Computed values

4H-silicon carbide, carbon self-interstitial ($\mathrm{C_{i}}$), 4H polytype, charge +1, spin 1/2, about C1 symmetry / r2SCAN on HSE06 geometries / net spin magnetization summed over all C sites: 0.84 electrons / net spin magnetization summed over all Si sites: 0.16 electrons